Calculated properties

* ScNiSn intermetallic (Pnma, no. 62), r2SCAN structure, axes b < a < c: PBEsol product ρλ of resistivity and mean free path (constant mean free path, along a) 16.7 ×10⁻¹⁶ Ω m², product ρλ of resistivity and mean free path (constant mean free path, along b) 13.1 ×10⁻¹⁶ Ω m², product ρλ of resistivity and mean free path (constant mean free path, along c) 27.0 ×10⁻¹⁶ Ω m², product ρλ of resistivity and mean free path (constant mean free path, from the conductivity's mean over directions) 17.4 ×10⁻¹⁶ Ω m²
* MnP-type AsMo, r2SCAN structure, axes b < a < c: r2SCAN product ρλ of resistivity and mean free path (constant mean free path, along a) 15.3 ×10⁻¹⁶ Ω m², product ρλ of resistivity and mean free path (constant mean free path, along b) 17.5 ×10⁻¹⁶ Ω m², product ρλ of resistivity and mean free path (constant mean free path, along c) 27.6 ×10⁻¹⁶ Ω m², product ρλ of resistivity and mean free path (constant mean free path, from the conductivity's mean over directions) 18.9 ×10⁻¹⁶ Ω m²
* Cu₂TiAl intermetallic (Fm3̄m, no. 225), r2SCAN structure: r2SCAN product ρλ of resistivity and mean free path (constant mean free path) 11.5 ×10⁻¹⁶ Ω m²
* iridium silicide Ir₄Si₅ (P2₁/m, no. 11), r2SCAN structure, axes b < a < c: r2SCAN + SOC product ρλ of resistivity and mean free path (constant mean free path, from the conductivity's mean over directions) 29.2 ×10⁻¹⁶ Ω m²
* tantalum ruthenium telluride TaRuTe₄ (Pmn2₁, no. 31), r2SCAN structure, axes a < b < c: r2SCAN (remark: without dispersion, so weakly bound layers or chains may lie too far apart) product ρλ of resistivity and mean free path (constant mean free path, along a) 22.0 ×10⁻¹⁶ Ω m², product ρλ of resistivity and mean free path (constant mean free path, along b) 116 ×10⁻¹⁶ Ω m², product ρλ of resistivity and mean free path (constant mean free path, along c) 168 ×10⁻¹⁶ Ω m², product ρλ of resistivity and mean free path (constant mean free path, from the conductivity's mean over directions) 49.9 ×10⁻¹⁶ Ω m²
* calcium copper silicide CaCu₂Si₂ (I4/mmm, no. 139): PBEsol (remark: not checked against measurements) product ρλ of resistivity and mean free path (constant mean free path, along a) 13.8 ×10⁻¹⁶ Ω m², product ρλ of resistivity and mean free path (constant mean free path, along c) 9.53 ×10⁻¹⁶ Ω m², product ρλ of resistivity and mean free path (constant mean free path, averaged over directions) 12.0 ×10⁻¹⁶ Ω m²
* rhodium molybdenum oxide Rh₂MoO₆ (P4₂/mnm, no. 136), r2SCAN structure: r2SCAN (remark: it has a gap, or nearly one, in some functional, so may be no metal) product ρλ of resistivity and mean free path (constant mean free path, along a) 68.8 ×10⁻¹⁶ Ω m², product ρλ of resistivity and mean free path (constant mean free path, along c) 49.7 ×10⁻¹⁶ Ω m², product ρλ of resistivity and mean free path (constant mean free path, from the conductivity's mean over directions) 61.0 ×10⁻¹⁶ Ω m²
* SrPt₂Cd₄ intermetallic (P4₂/mnm, no. 136), r2SCAN structure: PBEsol product ρλ of resistivity and mean free path (constant mean free path, along a) 17.1 ×10⁻¹⁶ Ω m², product ρλ of resistivity and mean free path (constant mean free path, along c) 11.9 ×10⁻¹⁶ Ω m², product ρλ of resistivity and mean free path (constant mean free path, from the conductivity's mean over directions) 14.9 ×10⁻¹⁶ Ω m²
* δ-Ni₃Sb, r2SCAN structure, axes a < c < b: HSE06 product ρλ of resistivity and mean free path (constant mean free path, along a) 6.72 ×10⁻¹⁶ Ω m², product ρλ of resistivity and mean free path (constant mean free path, along b) 11.4 ×10⁻¹⁶ Ω m², product ρλ of resistivity and mean free path (constant mean free path, along c) 8.51 ×10⁻¹⁶ Ω m², product ρλ of resistivity and mean free path (constant mean free path, from the conductivity's mean over directions) 8.47 ×10⁻¹⁶ Ω m²
* La₇Rh₃ intermetallic (P6₃mc, no. 186), r2SCAN structure: LAK product ρλ of resistivity and mean free path (constant mean free path, along a) 32.3 ×10⁻¹⁶ Ω m², product ρλ of resistivity and mean free path (constant mean free path, along c) 23.2 ×10⁻¹⁶ Ω m², product ρλ of resistivity and mean free path (constant mean free path, from the conductivity's mean over directions) 28.6 ×10⁻¹⁶ Ω m²
* CaRhSn2 (Cmcm), r2SCAN structure, axes a < c < b: LAK product ρλ of resistivity and mean free path (constant mean free path, along a) 15.4 ×10⁻¹⁶ Ω m², product ρλ of resistivity and mean free path (constant mean free path, along b) 25.8 ×10⁻¹⁶ Ω m², product ρλ of resistivity and mean free path (constant mean free path, along c) 21.1 ×10⁻¹⁶ Ω m², product ρλ of resistivity and mean free path (constant mean free path, from the conductivity's mean over directions) 19.8 ×10⁻¹⁶ Ω m²
* TaNi2 (I4/mmm), r2SCAN structure: LAK (remark: the lattice has imaginary phonons at 295 K in one or more functionals) product ρλ of resistivity and mean free path (constant mean free path, along a) 12.5 ×10⁻¹⁶ Ω m², product ρλ of resistivity and mean free path (constant mean free path, along c) 19.0 ×10⁻¹⁶ Ω m², product ρλ of resistivity and mean free path (constant mean free path, from the conductivity's mean over directions) 14.1 ×10⁻¹⁶ Ω m²